crystal, symmetry, method, remark, result
Ca₂IN, P6₃/mmc, r²SCAN+rVV10, -, mass density 4.09 g/cc; E_compound − E_competing phases -89 meV per atom; E_coh per atom 4.10 eV/atom
La2CrO6, C2/c, r²SCAN+rVV10, -, bulk modulus K 114 GPa
F-43m CuBr(110) on Fm-3m ZrO2(110), -, r²SCAN+rVV10, -, interfacial work of separation 0.650 J/m2; smallest cross-interface atomic separation 1.88 Å; dipole-induced potential shift at the interface 1.58 eV
FeAl₃Si₂(001)/tetragonal GeO₂(110) interface, -, r²SCAN+rVV10 with HSE06 band edges, this method failed a lab check: a barrier's change between two metals on one substrate, barrier height Φ_Bn -0.0293 eV; barrier height Φ_Bp 3.78 eV
"P-3m1 TiSe2(0001) on C2/m BaBiO3(111), fit 3", -, r²SCAN+rVV10 with HSE06 band edges, this method failed a lab check: a barrier's change between two metals on one substrate, barrier height Φ_Bn 0.373 eV; barrier height Φ_Bp 0.215 eV
"PbS(100)/SrIn₂P₂(0001) interface, lattice match 3", -, r²SCAN+rVV10 with HSE06 band edges, -, valence band step from SrIn₂P₂ to PbS -0.176 eV; conduction band step from SrIn₂P₂ to PbS -0.735 eV
"I4/mmm In(110) on C2/m Nb2Se(100), fit 4", -, r²SCAN+rVV10, -, interfacial work of separation 1.37 J/m2; smallest cross-interface atomic separation 2.90 Å; contact potential difference 0.0350 eV
InAs0.75Sb0.25/Al0.1875Ga0.8125Sb on GaSb(001), -, HSE06 with spin–orbit coupling, -, conduction band step from InAs₀.₇₅Sb₀.₂₅ to Al₀.₁₈₇₅Ga₀.₈₁₂₅Sb 0.965 eV; valence band step from Al₀.₁₈₇₅Ga₀.₈₁₂₅Sb to InAs₀.₇₅Sb₀.₂₅ -0.224 eV; calculated E_g(InAs₀.₇₅Sb₀.₂₅) 0.0587 eV; calculated E_g(Al₀.₁₈₇₅Ga₀.₈₁₂₅Sb) 0.800 eV
Fm-3m Au(110) on Fdd2 Ba3P4(110), -, r²SCAN+rVV10, -, smallest cross-interface atomic separation 2.35 Å; dipole-induced potential shift at the interface 2.21 eV
MgPSe₃(0001)/Ca₄Sb₂O(001) interface, -, r²SCAN+rVV10 with HSE06 band edges, -, valence band step from Ca₄Sb₂O to MgPSe₃ -2.54 eV; conduction band step from Ca₄Sb₂O to MgPSe₃ -0.903 eV
Pnma TlAgTe(101) on P-3m1 MgBe2N2(0001), -, r²SCAN+rVV10 with HSE06 band edges, -, valence band step from MgBe₂N₂ to TlAgTe 0.940 eV; conduction band step from MgBe₂N₂ to TlAgTe -3.61 eV
IrF₃(011̄2)/Ca₂Ge(001) interface, -, r²SCAN+rVV10 with HSE06 band edges, -, valence band step from Ca₂Ge to IrF₃ -0.916 eV; conduction band step from Ca₂Ge to IrF₃ 1.62 eV
HoRh(111) on Ba₃V₂O₈(0001), -, r²SCAN+rVV10, -, smallest cross-interface atomic separation 2.20 Å; dipole-induced potential shift at the interface 2.30 eV
AuPd gate electrode on a-HfO₂, -, r²SCAN, a learned potential made the glass, workfunction of the detached gate metal 5.03 eV; unrelaxed work of separation 0.945 J/m2
Pnnm OsSb2(110) on F-43m GaAs(110), -, r²SCAN+rVV10, -, interfacial work of separation 0.964 J/m2; smallest cross-interface atomic separation 2.55 Å; dipole-induced potential shift at the interface -0.408 eV
AlSb(110)/Ag₂O₃(010) interface, -, r²SCAN+rVV10 with HSE06 band edges, -, valence band step from Ag₂O₃ to AlSb 1.24 eV; conduction band step from Ag₂O₃ to AlSb 1.09 eV
monolayer MoTeSe stacked on monolayer PtTeS, -, r²SCAN+rVV10, -, interlayer binding energy 16.7 meV/Å^2; interlayer distance 3.33 Å; interface dipole (ID) -0.225 eV
"ZrOS(100) on InGaAs₂(001) [zincblende (100)], lattice match 3", -, r²SCAN+rVV10, -, interfacial work of separation 1.67 J/m2; smallest cross-interface atomic separation 2.60 Å; dipole-induced potential shift at the interface -0.405 eV
Ir₂Si(010) on InGaSb₂(100) [zincblende (110)], -, r²SCAN+rVV10, this method failed a lab check: work of separation, interfacial work of separation 2.38 J/m2
RbHoO₂(101̄4)/LaLuO₃(111) interface, -, r²SCAN+rVV10 with HSE06 band edges, 4f levels left out, valence band step from LaLuO₃ to RbHoO₂ 0.135 eV; conduction band step from LaLuO₃ to RbHoO₂ -1.36 eV
monolayer MoSeTe stacked on monolayer PdS₂, -, r²SCAN+rVV10 with HSE06 band edges, -, conduction band step from PdS₂ to MoSeTe 0.534 eV
"R-3m RbHoO2(10-14) on Pn-3m Cu2O(110), fit 2", -, r²SCAN+rVV10 with HSE06 band edges, 4f levels left out, valence band step from Cu₂O to RbHoO₂ -1.34 eV; conduction band step from Cu₂O to RbHoO₂ 1.77 eV
Be(0001) on BaPd(010), -, r²SCAN+rVV10, -, interfacial work of separation 1.36 J/m2; smallest cross-interface atomic separation 3.04 Å; contact potential difference 3.30 eV
PrHg(111)/CaGa₄O₇(100) interface, -, r²SCAN+rVV10 with HSE06 band edges, this method failed a lab check: a barrier's change between two metals on one substrate; 4f levels left out, barrier height Φ_Bn 0.107 eV; barrier height Φ_Bp 4.38 eV
film of Ag(111) on paratellurite-type TeO₂(101), -, r²SCAN+rVV10, -, interfacial distance 2.39 Å
Ca₂PI(101̄4)/BaSiF₆(112̄0) interface, -, r²SCAN+rVV10 with HSE06 band edges, -, valence band step from BaSiF₆ to Ca₂PI 6.25 eV; conduction band step from BaSiF₆ to Ca₂PI -1.74 eV
"Pm-3m YB6(110) on F-43m AlAs(100), fit 2", -, r²SCAN+rVV10 with HSE06 band edges, this method failed a lab check: a barrier's change between two metals on one substrate, barrier height Φ_Bn 0.755 eV; barrier height Φ_Bp 1.23 eV
"LiCoO₂(101̄4) on tetragonal BaTiO₃(110), lattice match 2", -, r²SCAN+rVV10, -, interfacial work of separation 1.13 J/m2; smallest cross-interface atomic separation 1.91 Å; dipole-induced potential shift at the interface 0.697 eV
P63/mmc MoS2(0001) on P42/mnm MgF2(101), -, r²SCAN+rVV10 with HSE06 band edges, -, valence band step from MgF₂ to MoS₂ 4.94 eV; conduction band step from MgF₂ to MoS₂ -3.24 eV
I4/mmm Ba4Sb2O(001) on Fm-3m BaSe(100), -, r²SCAN+rVV10 with HSE06 band edges, -, valence band step from BaSe to Ba₄Sb₂O 1.41 eV; conduction band step from BaSe to Ba₄Sb₂O -0.299 eV
"NbSb₂(001)/BaMoO₄(001) interface, lattice match 3", -, r²SCAN+rVV10 with HSE06 band edges, this method failed a lab check: a barrier's change between two metals on one substrate, barrier height Φ_Bn 1.05 eV; barrier height Φ_Bp 4.47 eV
"Ti₂AlN(0001) on WP₂(010), lattice match 2", -, r²SCAN+rVV10, -, interfacial work of separation 3.69 J/m2; smallest cross-interface atomic separation 2.29 Å; contact potential difference -0.149 eV